clean NiSi(010) (Pnma setting, b the shortest axis), C atom (in C5H5; bonded to H and 2 C, and to Ni of the surface; one of 4 alike) of reacted MgCp2 (split into C5H5Mg (on Ni) and C5H5 (on Ni and Si)), coverage = 0.89/nm2 by r²SCAN ΔSCF on r²SCAN+rVV10 geometries (remark: its lab check passed, but had no case like this; the thin slab distorts; the surface is metastable, as it has a lower form; other products may be lower) -> core-level C 1s binding energy (from the Fermi level, calibrated to one measured line) 284.40 eV
Ge(001)-(2×1):H surface (termination intact outside the sites involved), band of the antisymmetric Si-H stretch of SiH3 bonded to Ge (4 modes per cell) at the reacting site after the step Si2H6(g) → SiH3* + SiH3* (at the two atoms of one dimer (bare Ge and bare Ge)), simulation cell of 2.6 nm² by GGA-PBEsol (remark: the product may have lower forms) -> harmonic wavenumber (intensity-weighted mean) 2146 cm-1
EuGe2-type CaSi$_{2}$, geometry optimized at the r²SCAN level by LAK -> mean Fermi velocity 6.86 ×10⁵ m/s
an O vacancy near the interface of SiO2 on Si0.75Ge0.25(001) strained to Si, 0.1 Å into the amorphous SiO2 from interface 1, total charge 0, reaction: Si-Si + H2O → Si-OH + H-Si by r²SCAN+rVV10 (remark: one path at one site in one model; not checked against measurements) -> energy of the initial state relative to the neutral site alone and H2O in the gas -0.10 eV, energy of the transition state relative to the neutral site alone and H2O in the gas 1.45 eV, energy of the final state relative to the neutral site alone and H2O in the gas -1.20 eV
vacancy-compensated In-doped Pca2₁ ZrO$_{2}$, In on 6.25% of cation sites and vacancies on 1.56% of O sites, film orientation (111), -2% biaxial strain, Zr$_{30}$In$_{2}$O$_{63}$ simulation cell, one quasi-random structure by r²SCAN (remark: not checked against measurements) -> lattice constant a 5.246 Å, lattice constant b 5.047 Å, lattice constant c 5.084 Å
4H-SiC (P6$_{3}$mc, #186), F-for-C substitution (F$_{\mathrm{C}}$), 4H, k site of the C sublattice, charge state +2 with S = 1/2, near-Cs symmetry by HSE (remark: this charge is never the stable one) -> net spin on all the C atoms 0.20 electrons, net spin on all the F atoms 0.12 electrons, net spin on all the Si atoms 0.68 electrons
aqueous cleavage of the Si-O bond of SiF2-O in the ring SiF2O(SiH2O)4 (a cluster model of SiO2) by acid hydrolysis with H3O⁺, explicit solvation by 3 further H2O, 1 mol dm⁻³ etchant, by an associative mechanism by ωB97M-V/SMD//B3LYP-D4 (remark: this method missed its lab check; probably too high, as the hydronium must stay beside the bond) -> gas-phase electronic part of the Gibbs energy barrier at 25 °C 19.6 kJ/mol, continuum solvation part of the Gibbs energy barrier at 25 °C -7.6 kJ/mol, zero-point part of the Gibbs energy barrier at 25 °C 3.1 kJ/mol, thermal enthalpy part of the Gibbs energy barrier at 25 °C -5.0 kJ/mol, entropic (-TΔS) part of the Gibbs energy barrier at 25 °C 67.8 kJ/mol
AlCo (Pm$\bar{3}$m, #221), freestanding 1.2 nm thick membrane with (110) surface orientation, made, 6 atomic planes, ordered array of 8.9 Cl adatoms per nm² on the upper surface, at 300 K, current flow in the [1$\bar{1}$0] direction by r²SCAN on rescaled PBEsol geometries (remark: not checked against measurements; the adsorbed atoms are so close that they probably repel and overlap) -> ballistic conductance per width (Fermi level shifted by -0.2 eV) 6.36 G₀/nm, ballistic conductance per width (Fermi level shifted by -0.1 eV) 5.76 G₀/nm, ballistic conductance per width (Fermi level shifted by +0.1 eV) 4.38 G₀/nm, ballistic conductance per width (Fermi level shifted by +0.2 eV) 4.55 G₀/nm
the coincidence interface of Rh(111) with TiN(001), matched at 16:11 surface cells, rotated by 4.3°, TiN strained by 2.4% and -0.8% by r²SCAN+rVV10 (remark: not checked against measurements; an idealized interface) -> work of cleaving inside the Rh, leaving its interfacial layer attached 4.60 J/m²
gaseous SiH3CH2CHCH2, 10 Pa in N$_{2}$ carrier gas at 100 Pa by unimolecular rate theory on ωB97M(2)//PBE0-D3(BJ) (remark: the same calculation in ωB97M-V missed its lab check on main-group rates; faster routes may be missing) -> log10 of an upper bound on the total one-step unimolecular decomposition rate in s⁻¹ (100 °C) -25.0, log10 of an upper bound on the total one-step unimolecular decomposition rate in s⁻¹ (200 °C) -15.9, log10 of an upper bound on the total one-step unimolecular decomposition rate in s⁻¹ (300 °C) -10.0, log10 of an upper bound on the total one-step unimolecular decomposition rate in s⁻¹ (400 °C) -5.9, temperature at which an upper bound on the total one-step unimolecular decomposition rate reaches 0.01 s⁻¹ 535 °C
low-cristobalite SiO$_{2}$(101) with 4.9 single silanol groups per square nanometre, reaction O-H* + SiMe3(NHSiMe3) → O-SiMe3* + SiMe3(NH2) (first ligand exchange), surface supercell of 1.63 nm² by r²SCAN+rVV10 (remark: this method missed its lab check on barriers) -> activation barrier (from the adsorbed state) 0.80 eV, transition-state energy (relative to the separated reactants) -0.13 eV, reverse barrier (from the adsorbed products) 1.17 eV, overall barrier (largest rise from any state to a later one, desorption included) 0.80 eV
Rh(111) bearing 9.1 terrace F per nm², etch step *RhF + *F → RhF2(g) (the Rh is an adatom, and takes F from the terrace), cell area 0.99 nm² by RPBE//r²SCAN+rVV10 (remark: not checked against measurements; its electronic state is in doubt; r2SCAN+rVV10's magnetism here may be an artefact; the open-shell product is less sure) -> desorption energy of the gaseous product 0.85 eV, desorption energy of the gaseous product (from its lowest adsorbed form found) 1.07 eV